Calculated properties

formula & symmetry & case & functional & remark & result \\
\hline
orthorhombic RbCa$_2$Cl$_5$ (100) surface & Immm & 8.4 Å film & BLYP+D3(BJ) & - & CBM depth below vacuum 1.4 eV \\
triclinic MoNCl$_3$ & P$\bar{1}$ & neutral Cl-site vacancy (site 4 of 6), 40-atom cell & HSE06 & doubtful: the result may have an error that comes from the set-up or the analysis & largest atomic spin magnetic moment 0.381 μ_B \\
pyrochlore-type Sc$_2$Si$_2$O$_7$ & - & - & vdW-DF & - & directionally averaged hole effective mass (harmonic mean) 1.479 m₀ \\
orthorhombic YZn$_2$Ge$_2$ (001) surface & Cmcm & 7.9 Å film & rev-vdW-DF2 & - & electron work function 4.1 eV \\
orthorhombic LaPS & Pnma & Si atom occupying a P lattice site, 6.25% Si & r2SCAN+D3(BJ)-ATM & - & total magnetic moment per cell 1 μ_B; largest atomic spin magnetic moment 0.164 μ_B \\
hexagonal WNi$_2$ (10$\bar{1}$0) surface & P6/mmm & 3.5 Å film & AM05 & - & electron work function 4.7 eV \\
Ga2GeTe & I-42d & - & HSE06 & - & electron effective mass m* 0.05 m₀ \\
CsPb2F5 & I4/mmm & - & PBEsol & - & directionally averaged hole effective mass (harmonic mean) 0.832 m₀; elastic constant C$_{11}$ 92.36 GPa; elastic constant C$_{12}$ 40.40 GPa; elastic constant C$_{13}$ 4.88 GPa; elastic constant C$_{33}$ 24.06 GPa \\
Au5CuSn6 & P-31m & - & r²SCAN & - & ΔH$_f$ -0.1 eV per atom \\
tetragonal CaCo$_2$SiP & I4mm & neutral Si-site vacancy, 25-atom cell & LDA & - & density of states within about 0.4 eV of the Fermi energy 0.624 states/eV per atom \\
ScTiTaO6 & P42nm & - & r²SCAN & - & length of lattice vector a 4.714 Å; c 9.237 Å; density 5.982 g cm⁻³; average nearest-neighbor distance 1.982 Å; minimum distance between any two atoms 1.966 Å \\
orthorhombic Ti$_2$Rh & Cmcm & neutral Ti-site vacancy (next to 6 Rh and 8 Ti), 36-atom cell, Ti-rich & HSE06 & doubtful: it includes the strain energy of another functional's geometry & E$_{form}$ 2.8 eV \\
tetragonal LaYAgZn (110) surface & P4mm & 7.7 Å film & HSE06 & - & calculated band-gap energy 0.0 eV \\
cubic antiperovskite Fe$_3$ZnC & - & neutral Zn-site vacancy, 35-atom cell, from the pure elements & r²SCAN & - & E$_{form}$ 1.8 eV \\
tetragonal CrMn$_2$Al & P4/mmm & - & PBEsol+DMFT & - & largest screened d-shell local moment in the paramagnetic phase 0.539 μ_B; largest unscreened (instantaneous) d-shell local moment 2.025 μ_B; quasi-particle mass in units of the bare band mass 1.602 \\
Tl2Pd3Se4 & Fmmm & (001) surface, 12.0 Å film & HSEsol & - & calculated lowest direct bandgap 1.147 eV \\
monoclinic Hg$_3$ZrS$_2$Cl$_6$ & P2$_1$/c & Ga atom occupying a Hg lattice site (site 1 of 2), 1 in 6 & PBEsol & - & length of lattice vector a 6.475 Å; lattice constant b 7.209 Å; c 13.31 Å; avg. dopant–NN distance (2 neighbors) 2.514 Å; change in average atomic volume -4.597 % \\
hexagonal Zr$_6$CuGa$_2$ & P$\bar{6}$2m & - & PBEsol & - & ΔH$_f$ -0.3 eV per atom \\
Sb2Se2Te & C2/m & - & r2SCAN0 & - & calculated band-gap energy 1.3 eV \\
monoclinic Cu$_2$Hg$_4$Al$_2$Te$_3$Se$_5$ & Pm & - & r²SCAN & - & average nearest-neighbor distance around Te (CN = 4) 2.701 Å; average nearest-neighbor distance around Se (CN = 4) 2.576 Å \\
NiAs-type SnCu & P6$_3$/mmc & - & SG4 & - & density of states within about 0.4 eV of the Fermi energy 0.297 states/eV per atom \\
TiNb2Mo5 & I4/mmm & - & BEEF-vdW & - & density of states within about 0.4 eV of the Fermi energy 0.802 states/eV per atom \\
tetragonal VCrMoMn$_3$ & I4/mmm & - & TM & doubtful: the cells may be in different spin or electronic states, so their differences needn't come from the stated change & density of states within about 0.4 eV of the Fermi energy 0.872 states/eV per atom \\
orthorhombic LaPtGa$_2$Al & Imm2 & - & r2SCAN+SOC & doubtful: it includes the strain energy of another functional's geometry & ΔH$_f$ -0.9 eV per atom \\
monoclinic YScTe$_3$ (010) surface & P2$_1$/m & 8.4 Å film & r²SCAN & - & CBM depth below vacuum 4.7 eV \\
rhombohedral Ag$_6$InAl & R$\bar{3}$ & Pb atom occupying an In lattice site, 1 in 4 & PBEsol & doubtful & substitutional energy 0.6 eV \\
orthorhombic TaW$_3$Mo$_8$ (001) surface & Immm & 4.7 Å film & WC & doubtful: it includes the strain energy of another functional's geometry & surface energy per unit area 3.9 J/m² \\
Y5Bi4Se & I4/m & (100) surface, 19.4 Å film & vdW-DF-cx & doubtful & density of states within about 0.2 eV of the Fermi energy 0.314 states/eV per atom \\
HfZrV4 & F-43m & Na substituting for Hf, 1 in 4 & vdW-DF3-opt2 & - & density of states within about 0.4 eV of the Fermi energy 1.506 states/eV per atom \\
monoclinic InSnI$_3$ (110) surface & C2/m & 17.2 Å film & MACE-MPA-0+D3(BJ) (machine-learned potential) & - & surface energy per unit area 0.2 J/m² \\
orthorhombic SrHOI & Pnma & - & r2SCAN+D3(BJ) & - & ΔH$_f$ -2.2 eV per atom \\
monoclinic In$_7$GaSe$_7$S & Pm & neutral interstitial O, 32-atom cell, from the pure elements & r2SCAN+D3(BJ) & - & E$_{form}$ -2.3 eV \\